Relaxed structures from a DFT study of these cases:
- a Se vacancy with added NH near the interface of amorphous HfO2 on monolayer WSe2
- a Se vacancy near the interface of amorphous HfO2 on monolayer WSe2

They can include metastable forms and reference structures, such as a clean host or a free molecule. Learned potentials proposed many of the starting structures, and made any amorphous part.

A periodic cell (H9Hf50NO104Se31W16, charge +2), relaxed in r2SCAN+rVV10:
211
Lattice="13.1978 0 0 0 11.4296 0 0 0 20.1295" pbc="T T T"
Se 5.304 0.668 1.325
Se 8.645 0.635 1.538
Se 6.965 3.495 1.523
Se 10.316 3.503 1.549
Se 8.638 6.375 1.546
Se 6.99 9.229 1.548
Se 1.983 0.63 1.62
Se 11.922 0.651 1.601
Se 0.355 3.505 1.589
Se 3.633 3.467 1.594
Se 2 6.347 1.613
Se 5.273 6.334 1.552
Se 11.944 6.354 1.604
Se 0.363 9.217 1.605
Se 3.626 9.237 1.592
Se 10.294 9.228 1.586
W 6.869 11.196 3.146
W 5.322 2.434 3.171
W 8.64 2.553 3.18
W 3.647 5.375 3.242
W 6.968 5.405 3.179
W 10.275 5.399 3.226
W 5.31 8.268 3.182
W 8.623 8.278 3.218
W 3.785 11.188 3.202
W 1.99 2.543 3.266
W 11.912 2.552 3.267
W 0.357 5.397 3.276
W 2.018 8.255 3.262
W 11.918 8.261 3.267
W 0.347 11.115 3.288
W 10.263 11.134 3.251
N 5.325 0.652 4.066
Se 6.974 3.464 4.802
Se 5.322 6.355 4.832
Se 6.932 9.278 4.837
Se 2.071 0.629 4.902
Se 8.54 0.666 4.856
Se 11.892 0.655 4.944
Se 3.695 3.431 4.884
Se 0.35 3.504 4.946
Se 10.24 3.506 4.902
Se 2.014 6.348 4.919
Se 8.6 6.353 4.86
Se 11.895 6.35 4.938
Se 0.372 9.203 4.945
Se 10.247 9.223 4.918
Se 3.713 9.256 4.864
H 3.625 0.84 7.009
H 5.734 6.786 7.074
O 5.537 3.475 7.283
H 2.699 5.37 7.322
H 8.49 7 7.337
H 0.34 0.296 7.561
O 3.454 5.884 7.639
O 0.119 10.792 7.714
O 0.934 2.068 7.77
O 10.998 2.497 7.85
O 3.985 0.993 7.902
O 5.986 6.433 7.938
O 3.298 9.201 7.916
O 8.388 7.7 7.997
Hf 6.098 1.798 8.134
O 8.026 1.338 8.431
O 13.148 5.054 8.422
O 1.05 7.728 8.463
Hf 12.691 3.19 8.622
Hf 4.992 4.724 8.738
Hf 2.992 7.506 8.919
O 11.9 8.643 8.864
O 10.681 6.379 8.996
Hf 2.35 1.883 9.099
O 5.93 11.332 9.083
O 3.244 3.7 9.231
Hf 0.522 9.64 9.214
Hf 9.994 8.25 9.309
Hf 4.118 10.333 9.312
Hf 9.961 2.009 9.403
Hf 12.737 6.694 9.498
Hf 6.873 7.476 9.531
O 8.802 3.752 9.621
O 5.163 8.583 9.566
O 2.168 11.312 9.61
O 5.827 2.879 9.736
O 9.887 11.232 9.79
O 8.118 9.209 9.851
Hf 7.825 11.231 9.922
O 0.882 2.926 10.23
O 6.457 5.463 10.166
O 3.998 6.057 10.184
O 11.745 1.371 10.343
O 11.369 3.696 10.323
O 2.383 8.984 10.362
Hf 9.957 5.195 10.6
O 1.528 6.252 10.572
O 8.817 7.024 10.724
O 13.143 10.715 10.926
Hf 2.317 4.466 10.981
O 8.389 1.468 11.081
O 3.101 1.743 11.105
Hf 7.33 3.355 11.057
O 13.155 8.166 11.054
O 10.499 8.984 11.204
O 11.632 6.146 11.336
O 4.215 10.703 11.408
Hf 11.2 11.107 11.438
O 6.463 7.781 11.662
O 7.077 10.497 11.7
Hf 1.84 11.256 11.741
Hf 12.647 2.7 11.853
Hf 5.194 6.072 11.879
Hf 1.757 7.838 11.993
O 8.888 4.36 12.125
Hf 8.465 8.741 12.113
O 6.332 1.938 12.323
O 0.885 4.269 12.392
O 3.748 4.655 12.354
O 3.816 7.801 12.402
Hf 4.454 1.272 12.476
O 6.355 4.484 12.521
Hf 11.733 7.709 12.614
Hf 5.284 9.342 12.585
O 0.811 1.34 12.677
O 11.305 1.266 12.793
O 9.385 10.683 12.889
O 1.479 9.64 12.98
Hf 7.673 0.529 13.158
O 2.99 0.235 13.416
O 11.817 3.754 13.386
O 0.49 7.191 13.476
O 9.797 8.084 13.517
O 11.932 9.658 13.482
O 5.624 11.297 13.604
O 7.155 8.954 13.743
O 8.572 2.271 13.798
Hf 7.864 4.253 13.947
O 3.757 2.533 13.972
O 5.195 6.319 14.03
O 8.019 6.254 14.094
O 11.504 6.262 14.139
Hf 0.099 5.128 14.188
Hf 10.549 2.433 14.281
Hf 1.94 1.647 14.482
Hf 4.28 4.417 14.455
O 2.619 5.619 14.57
O 4.737 9.014 14.591
Hf 0.455 9.633 14.784
Hf 10.281 10.042 14.808
O 0.729 3.218 14.879
O 6.244 3.92 15.081
O 9.624 4.275 15.145
Hf 6.628 7.526 15.087
O 7.7 11.341 15.121
Hf 9.799 6.5 15.172
Hf 3.413 7.33 15.242
O 10.202 0.666 15.303
O 1.302 11.333 15.395
Hf 5.62 10.727 15.547
O 1.858 8.56 15.729
O 12.047 10.361 15.873
O 10.225 8.342 15.956
O 11.515 2.592 16.112
O 13.104 5.228 16.228
O 7.949 6.847 16.435
O 5.129 7.089 16.365
O 2.329 2.106 16.489
O 4.218 4.04 16.543
O 6.061 1.128 16.628
O 6.636 9.306 16.56
O 4.004 11.059 16.794
Hf 8.344 0.744 16.932
O 8.138 2.83 16.871
Hf 0.222 3.245 16.929
Hf 11.427 0.533 17.119
Hf 6.201 3.383 17.06
O 10.185 5.818 17.12
O 2.87 6.633 17.053
O 9.698 10.554 17.103
O 12.701 7.948 17.157
Hf 10.086 3.7 17.282
Hf 1.961 0.154 17.409
O 0.109 1.177 17.575
Hf 1.557 7.989 17.85
Hf 10.815 8.799 17.869
O 9.988 1.639 17.989
O 6.446 5.125 18.029
Hf 3.211 3.128 18.098
Hf 12.32 6.079 18.096
O 11.87 4.032 18.227
Hf 4.695 6.469 18.193
Hf 8.162 6.407 18.316
O 1.386 9.951 18.308
Hf 5.083 0.496 18.402
O 1.404 3.745 18.414
Hf 7.029 9.384 18.519
O 7.327 11.427 18.505
O 5.221 2.581 18.647
O 8.818 8.361 18.607
O 11.795 10.472 18.651
O 3.115 1.124 18.789
H 12.754 10.345 18.813
O 8.979 4.537 18.941
O 6.413 7.458 18.9
O 3.548 8.046 18.94
O 0.81 6.576 18.997
O 3.583 4.994 19.146
O 11.097 7.275 19.105
H 4.043 8.883 19.141
O 5.228 10.072 19.134
H 2.658 5.311 19.227
H 8.412 3.944 19.453

A periodic cell (H9Hf50NO104Se31W16, charge +2), relaxed in r2SCAN+rVV10:
211
Lattice="13.1978 0 0 0 11.4296 0 0 0 20.1295" pbc="T T T"
Se 5.291 0.651 1.323
Se 8.628 0.617 1.543
Se 6.952 3.474 1.522
Se 5.261 6.311 1.546
Se 8.624 6.353 1.546
Se 6.979 9.209 1.545
Se 1.964 0.613 1.607
Se 11.904 0.633 1.6
Se 3.615 3.444 1.592
Se 0.337 3.481 1.587
Se 10.298 3.479 1.552
Se 1.98 6.32 1.606
Se 11.926 6.33 1.601
Se 0.343 9.195 1.598
Se 3.611 9.219 1.596
Se 10.277 9.207 1.584
W 6.851 11.174 3.147
W 5.307 2.416 3.17
W 8.621 2.535 3.186
W 3.631 5.353 3.235
W 6.954 5.381 3.177
W 10.26 5.375 3.227
W 5.305 8.241 3.176
W 8.609 8.256 3.218
W 3.763 11.183 3.195
W 1.971 2.516 3.264
W 11.895 2.531 3.268
W 0.34 5.372 3.275
W 1.993 8.225 3.251
W 11.9 8.238 3.263
W 0.336 11.098 3.28
W 10.248 11.112 3.251
N 5.308 0.635 4.06
Se 6.952 3.447 4.809
Se 5.306 6.331 4.825
Se 3.699 9.236 4.835
Se 6.92 9.253 4.835
Se 2.055 0.607 4.905
Se 8.524 0.643 4.857
Se 11.881 0.632 4.942
Se 3.677 3.409 4.881
Se 0.336 3.479 4.946
Se 10.225 3.485 4.907
Se 1.997 6.321 4.915
Se 8.585 6.33 4.859
Se 11.879 6.328 4.936
Se 0.354 9.183 4.936
Se 10.232 9.201 4.918
H 2.875 9.469 7.02
H 5.778 6.671 7.052
H 2.797 5.538 7.213
O 5.486 3.392 7.3
H 8.492 6.991 7.344
H 0.367 0.305 7.563
O 3.52 5.98 7.678
O 0.12 10.806 7.709
O 0.965 2.076 7.771
O 11.02 2.498 7.848
O 6.112 6.307 7.884
O 8.393 7.701 7.994
O 2.869 9.405 7.985
Hf 5.989 1.722 8.201
O 4.056 0.921 8.257
O 7.99 1.33 8.488
O 13.152 5.046 8.468
O 1.057 7.693 8.497
Hf 12.724 3.171 8.641
Hf 5.029 4.687 8.744
O 11.918 8.645 8.88
O 10.681 6.388 9.004
Hf 2.425 1.866 9.065
Hf 2.992 7.434 9.103
O 6.032 11.144 9.066
O 3.235 3.736 9.232
Hf 0.581 9.642 9.185
Hf 10 8.259 9.312
O 4.979 8.506 9.253
Hf 4.12 10.455 9.34
Hf 9.963 2.008 9.381
Hf 12.733 6.7 9.51
Hf 6.832 7.476 9.471
O 8.811 3.744 9.621
O 2.1 11.339 9.694
O 5.826 2.896 9.775
O 8.111 9.187 9.848
O 9.915 11.204 9.759
Hf 7.864 11.218 9.932
O 6.498 5.484 10.168
O 4.071 6.029 10.203
O 11.751 1.373 10.332
O 0.882 2.926 10.258
O 11.358 3.695 10.338
O 2.4 8.997 10.398
Hf 9.949 5.2 10.602
O 1.648 6.29 10.567
O 8.808 7.026 10.737
O 13.116 10.679 10.938
Hf 2.33 4.432 11.003
O 8.438 1.454 11.119
O 3.093 1.797 11.139
Hf 7.366 3.316 11.061
O 13.166 8.128 11.088
O 10.498 8.98 11.212
O 11.621 6.139 11.352
O 4.288 10.728 11.367
Hf 11.196 11.113 11.422
O 6.369 7.844 11.549
O 7.102 10.488 11.721
Hf 12.628 2.728 11.844
Hf 1.768 11.3 11.764
Hf 5.239 6.048 11.895
O 8.907 4.346 12.137
Hf 1.745 7.87 12.055
Hf 8.459 8.733 12.091
O 6.342 1.91 12.319
O 0.872 4.315 12.392
O 3.77 4.643 12.371
O 3.807 7.811 12.43
Hf 4.448 1.292 12.484
O 6.38 4.46 12.515
Hf 11.721 7.705 12.628
Hf 5.277 9.348 12.621
O 0.78 1.364 12.715
O 11.29 1.278 12.781
O 9.392 10.671 12.899
O 1.456 9.665 13.009
Hf 7.683 0.518 13.163
O 2.988 0.233 13.403
O 11.83 3.753 13.416
O 0.488 7.216 13.535
O 9.783 8.076 13.521
O 11.927 9.64 13.517
O 5.62 11.292 13.621
O 7.123 8.894 13.707
O 8.569 2.263 13.824
O 3.762 2.527 14.003
Hf 7.872 4.242 13.956
O 5.213 6.315 14.028
O 8.018 6.244 14.099
Hf 0.102 5.13 14.205
O 11.504 6.258 14.151
Hf 10.554 2.426 14.286
Hf 1.943 1.636 14.505
Hf 4.276 4.416 14.473
O 2.624 5.626 14.58
O 4.735 9.012 14.625
Hf 0.439 9.608 14.821
Hf 10.276 10.037 14.81
O 0.758 3.228 14.896
O 6.243 3.926 15.088
Hf 6.631 7.51 15.106
O 7.712 11.307 15.127
O 9.631 4.272 15.155
Hf 9.798 6.496 15.178
O 10.207 0.662 15.315
Hf 3.417 7.331 15.26
O 1.3 11.322 15.412
Hf 5.625 10.725 15.562
O 1.879 8.567 15.756
O 12.039 10.353 15.902
O 10.216 8.34 15.962
O 11.526 2.586 16.12
O 13.109 5.226 16.244
O 7.953 6.824 16.446
O 5.133 7.057 16.373
O 2.334 2.094 16.508
O 6.07 1.125 16.63
O 4.219 4.032 16.559
O 6.644 9.287 16.56
O 4.009 11.056 16.808
Hf 8.35 0.741 16.932
O 8.141 2.829 16.876
Hf 0.229 3.242 16.942
Hf 11.431 0.533 17.133
Hf 6.205 3.378 17.066
O 10.195 5.817 17.129
O 2.874 6.626 17.07
O 12.714 7.95 17.149
O 9.696 10.554 17.125
Hf 10.093 3.696 17.285
Hf 1.962 0.146 17.425
O 0.113 1.173 17.592
Hf 1.565 7.986 17.866
Hf 10.822 8.804 17.869
O 9.989 1.641 17.996
O 6.45 5.114 18.048
Hf 3.217 3.117 18.114
Hf 12.321 6.079 18.098
O 11.876 4.031 18.236
Hf 4.699 6.457 18.208
Hf 8.168 6.398 18.328
O 1.39 9.946 18.333
Hf 5.09 0.488 18.411
O 1.41 3.737 18.43
Hf 7.041 9.376 18.519
O 7.328 11.42 18.504
O 8.825 8.351 18.611
O 5.229 2.571 18.655
O 11.796 10.473 18.669
O 3.122 1.114 18.805
H 12.754 10.345 18.834
O 8.987 4.529 18.948
O 6.419 7.452 18.905
O 0.808 6.574 19.007
O 3.559 8.039 18.953
O 11.112 7.287 19.108
H 4.057 8.875 19.149
O 5.238 10.061 19.137
O 3.586 4.986 19.16
H 2.659 5.3 19.233
H 8.418 3.932 19.452

A periodic cell (H9Hf50NO104Se31W16, charge -1, net moment 1 μB), relaxed in r2SCAN+rVV10:
211
Lattice="13.1978 0 0 0 11.4296 0 0 0 20.1295" pbc="T T T"
Se 5.292 0.658 1.299
Se 8.647 0.627 1.502
Se 6.955 3.488 1.488
Se 10.304 3.485 1.542
Se 5.263 6.339 1.532
Se 8.626 6.369 1.524
Se 6.99 9.228 1.519
Se 1.979 0.615 1.593
Se 11.929 0.641 1.585
Se 0.352 3.488 1.575
Se 3.621 3.456 1.566
Se 1.994 6.346 1.598
Se 11.932 6.341 1.581
Se 0.359 9.202 1.594
Se 3.614 9.241 1.58
Se 10.292 9.213 1.566
W 5.316 2.424 3.131
W 6.87 11.196 3.108
W 1.993 2.521 3.247
W 8.615 2.535 3.163
W 3.647 5.364 3.219
W 6.956 5.392 3.155
W 10.261 5.389 3.208
W 5.306 8.278 3.165
W 8.615 8.273 3.198
W 10.261 11.119 3.222
W 3.774 11.186 3.181
W 11.907 2.538 3.252
W 0.351 5.383 3.257
W 11.911 8.243 3.25
W 2.013 8.258 3.257
W 0.354 11.101 3.273
N 5.332 0.649 4.062
Se 8.522 0.637 4.829
Se 6.935 3.442 4.792
Se 8.581 6.344 4.84
Se 5.316 6.357 4.807
Se 6.926 9.298 4.817
Se 2.086 0.613 4.9
Se 11.887 0.638 4.927
Se 3.705 3.409 4.864
Se 0.354 3.485 4.927
Se 10.218 3.488 4.879
Se 2.014 6.332 4.9
Se 11.886 6.333 4.918
Se 0.363 9.193 4.934
Se 10.238 9.214 4.897
Se 3.718 9.271 4.87
H 6.14 0.931 6.234
H 5.807 6.674 7.05
H 2.818 5.718 7.183
O 5.447 3.448 7.278
H 8.499 7.052 7.318
H 0.39 0.371 7.529
O 3.534 6.113 7.698
O 0.146 10.873 7.699
O 0.957 2.097 7.768
O 10.997 2.517 7.831
O 6.14 6.326 7.889
Hf 5.989 1.654 7.978
O 8.416 7.741 7.992
O 2.83 9.395 8.186
O 4.029 0.964 8.281
O 8.003 1.37 8.503
O 13.112 5.06 8.483
O 1.053 7.688 8.547
Hf 12.708 3.182 8.628
Hf 5.028 4.688 8.732
O 11.952 8.66 8.912
O 10.695 6.409 9.034
O 6.035 11.155 8.995
Hf 2.42 1.911 9.075
O 3.168 3.817 9.13
Hf 3.007 7.528 9.114
Hf 0.67 9.671 9.108
Hf 10.024 8.277 9.315
O 5.007 8.529 9.338
Hf 4.077 10.501 9.28
Hf 9.937 2.029 9.356
Hf 6.838 7.503 9.47
O 8.795 3.758 9.611
Hf 12.75 6.708 9.562
O 5.82 2.995 9.736
O 9.894 11.22 9.727
O 2.101 11.413 9.792
O 8.128 9.213 9.859
Hf 7.823 11.246 9.892
O 0.858 2.942 10.238
O 6.516 5.554 10.191
O 4.062 6.034 10.233
O 11.774 1.354 10.279
O 11.325 3.664 10.336
Hf 9.931 5.197 10.605
O 1.629 6.26 10.608
O 2.264 9.057 10.622
O 8.817 7.048 10.736
O 13.07 10.592 10.927
Hf 7.297 3.315 11.004
Hf 2.385 4.388 10.99
O 8.397 1.452 11.124
O 3.183 2.112 11.117
O 13.127 8.044 11.198
O 10.507 8.991 11.225
Hf 11.179 11.119 11.348
O 11.588 6.083 11.403
O 4.277 10.775 11.356
O 6.393 7.868 11.583
O 7.069 10.506 11.7
Hf 12.652 2.67 11.809
Hf 1.715 11.016 11.825
Hf 5.246 6.077 11.884
O 8.885 4.356 12.129
Hf 1.726 7.758 12.13
Hf 8.453 8.755 12.068
O 6.293 1.917 12.312
Hf 4.392 1.299 12.419
O 0.892 4.257 12.386
O 3.778 4.678 12.39
O 6.352 4.456 12.508
O 3.822 7.816 12.46
Hf 5.279 9.38 12.598
O 0.769 1.259 12.658
O 11.268 1.254 12.745
Hf 11.702 7.67 12.658
O 9.38 10.674 12.882
Hf 7.647 0.532 13.127
O 1.37 9.517 13.164
O 2.958 0.174 13.361
O 11.798 3.723 13.355
O 9.746 8.059 13.509
O 0.448 7.122 13.616
O 5.608 11.304 13.625
O 7.152 8.942 13.71
O 11.911 9.544 13.671
O 8.565 2.256 13.813
Hf 7.858 4.233 13.915
O 3.695 2.481 13.99
Hf 0.054 5.062 14.134
O 7.99 6.235 14.088
O 5.234 6.312 14.059
O 11.453 6.206 14.159
Hf 10.542 2.409 14.252
Hf 4.28 4.366 14.422
Hf 1.88 1.538 14.461
O 2.671 5.604 14.583
O 4.796 9.005 14.622
O 0.702 3.141 14.841
Hf 10.228 10.038 14.783
O 6.24 3.877 15.062
O 9.614 4.269 15.146
Hf 6.644 7.536 15.081
Hf 0.34 9.404 15.053
O 7.719 11.345 15.114
Hf 9.759 6.496 15.156
Hf 3.498 7.296 15.249
O 10.237 0.655 15.299
O 1.214 11.247 15.438
Hf 5.638 10.729 15.555
O 2.063 8.602 15.779
O 10.161 8.351 15.941
O 11.931 10.301 16.042
O 11.513 2.601 16.102
O 13.159 5.193 16.162
O 7.951 6.826 16.435
O 5.192 7.109 16.403
O 2.29 2.082 16.477
O 4.222 3.992 16.526
O 6.077 1.135 16.631
O 6.698 9.33 16.568
O 12.892 8.011 16.83
O 4.011 11.074 16.789
Hf 8.316 0.777 16.933
O 8.137 2.86 16.87
Hf 0.248 3.221 16.898
Hf 11.408 0.579 17.139
Hf 6.199 3.389 17.052
O 10.213 5.844 17.102
O 2.949 6.581 17.068
O 9.617 10.603 17.167
Hf 10.1 3.728 17.257
Hf 1.956 0.143 17.399
O 0.092 1.188 17.6
Hf 1.689 8.004 17.831
Hf 10.822 8.908 17.791
Hf 12.38 6.124 17.911
O 9.974 1.687 17.993
O 6.454 5.127 18.037
Hf 3.217 3.115 18.082
O 11.905 4.099 18.171
Hf 4.741 6.467 18.219
Hf 8.175 6.42 18.317
O 1.398 9.95 18.313
Hf 5.09 0.496 18.415
O 1.421 3.768 18.375
O 7.312 0.043 18.528
Hf 7.098 9.416 18.525
O 5.228 2.581 18.638
O 8.883 8.355 18.589
O 11.74 10.553 18.713
O 3.119 1.123 18.778
O 9.009 4.563 18.923
O 0.815 6.61 18.884
O 11.297 7.423 18.945
O 6.468 7.485 18.893
O 3.608 8.071 18.923
H 12.681 10.434 18.94
O 3.621 4.973 19.133
H 4.125 8.906 19.12
O 5.258 10.05 19.087
H 2.699 5.289 19.224
H 8.476 3.973 19.474

A periodic cell (H9Hf50NO104Se31W16, charge +1, net moment 1 μB), relaxed in r2SCAN+rVV10:
211
Lattice="13.1978 0 0 0 11.4296 0 0 0 20.1295" pbc="T T T"
Se 5.241 0.604 1.417
Se 8.582 0.571 1.536
Se 6.903 3.435 1.515
Se 6.938 9.178 1.544
Se 1.92 0.567 1.589
Se 11.862 0.571 1.615
Se 0.297 3.433 1.6
Se 3.575 3.407 1.581
Se 10.249 3.434 1.567
Se 1.953 6.293 1.618
Se 5.216 6.284 1.56
Se 8.565 6.32 1.558
Se 11.88 6.28 1.616
Se 0.297 9.147 1.609
Se 3.562 9.175 1.573
Se 10.234 9.165 1.599
W 5.26 2.424 3.172
W 8.565 2.482 3.188
W 3.596 5.299 3.247
W 6.899 5.331 3.188
W 10.198 5.34 3.236
W 5.253 8.236 3.179
W 8.56 8.225 3.232
W 3.666 11.095 3.182
W 6.842 11.116 3.154
W 1.939 2.464 3.262
W 11.853 2.472 3.274
W 0.32 5.34 3.28
W 1.951 8.212 3.269
W 11.859 8.182 3.275
W 0.319 11.05 3.29
W 10.184 11.069 3.264
N 5.257 0.591 4.209
Se 6.902 3.396 4.828
Se 5.259 6.31 4.826
Se 2.031 0.561 4.921
Se 8.466 0.601 4.88
Se 11.842 0.575 4.948
Se 0.304 3.428 4.939
Se 3.642 3.361 4.899
Se 10.172 3.435 4.902
Se 1.969 6.293 4.926
Se 8.526 6.293 4.872
Se 11.838 6.275 4.941
Se 3.657 9.213 4.877
Se 6.867 9.228 4.857
Se 10.19 9.157 4.929
Se 0.311 9.141 4.953
H 5.221 0.577 5.224
H 5.771 6.764 7.055
O 5.507 3.46 7.318
H 8.51 7.015 7.346
H 2.716 5.476 7.365
H 0.384 0.302 7.563
O 3.496 5.97 7.653
O 0.123 10.807 7.711
O 0.974 2.094 7.769
O 11.032 2.513 7.859
O 6.06 6.402 7.904
O 3.218 9.319 7.937
O 8.42 7.72 8.002
O 4.088 0.996 8.227
Hf 6.021 1.79 8.226
O 13.173 5.068 8.43
O 8.026 1.388 8.506
O 1.093 7.742 8.499
Hf 12.74 3.196 8.637
Hf 4.999 4.753 8.751
Hf 3.072 7.6 8.946
O 11.93 8.648 8.877
O 10.71 6.384 9.018
O 6.078 11.192 8.998
Hf 2.441 1.879 9.057
O 3.232 3.76 9.231
Hf 0.565 9.659 9.209
Hf 4.138 10.476 9.247
Hf 10.024 8.251 9.326
Hf 9.979 2.034 9.399
O 5.128 8.569 9.445
Hf 12.781 6.705 9.515
Hf 6.864 7.512 9.505
O 8.823 3.777 9.639
O 2.123 11.336 9.643
O 5.818 2.937 9.803
O 9.928 11.239 9.772
O 8.152 9.206 9.872
Hf 7.875 11.238 9.923
O 6.469 5.517 10.166
O 4.013 6.096 10.204
O 0.889 2.95 10.251
O 11.383 3.708 10.34
O 11.762 1.386 10.354
O 2.383 9.01 10.409
Hf 9.982 5.211 10.621
O 1.521 6.243 10.63
O 8.845 7.033 10.756
O 13.141 10.712 10.942
Hf 2.324 4.457 10.994
O 8.432 1.474 11.13
O 3.097 1.79 11.122
Hf 7.368 3.349 11.069
O 13.164 8.174 11.082
O 10.52 8.999 11.218
O 11.658 6.149 11.362
O 4.274 10.751 11.364
Hf 11.215 11.125 11.434
O 6.446 7.83 11.628
O 7.103 10.511 11.708
Hf 1.831 11.271 11.739
Hf 12.661 2.718 11.855
Hf 5.217 6.088 11.875
Hf 1.767 7.844 12.006
Hf 8.477 8.752 12.107
O 8.925 4.357 12.151
O 6.348 1.947 12.336
O 0.905 4.263 12.432
O 3.781 4.657 12.358
O 3.829 7.826 12.426
Hf 4.46 1.295 12.462
O 6.392 4.501 12.515
Hf 11.746 7.72 12.624
Hf 5.291 9.374 12.58
O 0.81 1.343 12.7
O 11.313 1.278 12.804
O 9.402 10.691 12.901
O 1.484 9.657 12.999
Hf 7.688 0.541 13.157
O 3.011 0.24 13.405
O 11.83 3.765 13.405
O 0.498 7.217 13.513
O 9.808 8.098 13.531
O 11.943 9.664 13.503
O 5.636 11.31 13.607
O 7.157 8.954 13.736
O 8.579 2.281 13.832
O 3.767 2.539 13.985
Hf 7.878 4.265 13.953
O 5.215 6.328 14.031
O 8.034 6.267 14.097
Hf 0.109 5.134 14.196
O 11.514 6.27 14.155
Hf 10.561 2.44 14.285
Hf 1.953 1.646 14.483
Hf 4.289 4.426 14.45
O 2.635 5.631 14.568
O 4.751 9.029 14.601
Hf 0.466 9.629 14.788
Hf 10.297 10.048 14.805
O 0.748 3.223 14.9
O 6.251 3.929 15.083
Hf 6.638 7.535 15.084
O 7.711 11.339 15.129
O 9.637 4.29 15.164
Hf 9.81 6.515 15.178
Hf 3.429 7.342 15.236
O 10.207 0.673 15.32
O 1.322 11.334 15.403
Hf 5.637 10.734 15.544
O 1.882 8.572 15.741
O 12.058 10.373 15.884
O 10.228 8.357 15.967
O 11.528 2.597 16.121
O 13.118 5.232 16.241
O 7.953 6.849 16.439
O 5.139 7.094 16.363
O 2.344 2.103 16.5
O 6.07 1.14 16.628
O 4.227 4.043 16.552
O 6.646 9.31 16.567
O 4.022 11.06 16.804
Hf 8.357 0.751 16.931
O 8.146 2.838 16.88
Hf 0.233 3.248 16.938
O 2.879 6.629 17.046
Hf 11.437 0.539 17.129
Hf 6.206 3.379 17.057
O 10.194 5.837 17.137
O 9.708 10.565 17.134
O 12.712 7.955 17.153
Hf 10.096 3.709 17.285
Hf 1.97 0.156 17.413
O 0.12 1.179 17.586
Hf 1.573 7.992 17.845
Hf 10.826 8.808 17.877
O 9.998 1.653 17.996
O 6.452 5.123 18.032
Hf 3.222 3.126 18.107
Hf 12.33 6.088 18.099
O 11.879 4.042 18.234
Hf 4.7 6.463 18.184
Hf 8.163 6.407 18.316
O 1.398 9.952 18.316
Hf 5.093 0.496 18.402
O 1.415 3.739 18.429
O 7.33 0.001 18.501
Hf 7.04 9.384 18.523
O 8.826 8.357 18.617
O 5.234 2.576 18.657
O 11.81 10.476 18.662
O 3.128 1.119 18.799
H 12.769 10.346 18.821
O 8.986 4.541 18.945
O 6.414 7.46 18.895
O 3.566 8.055 18.913
O 0.823 6.58 18.995
O 3.591 4.995 19.149
O 11.129 7.298 19.122
H 4.059 8.886 19.134
H 2.666 5.31 19.236
O 5.243 10.081 19.158
H 8.418 3.945 19.451
